First-principles data

We ran r2SCAN on La₅InAl₄ (P4/mmm, no. 123) and found that its atomic volume is 28.4 A^3/atom.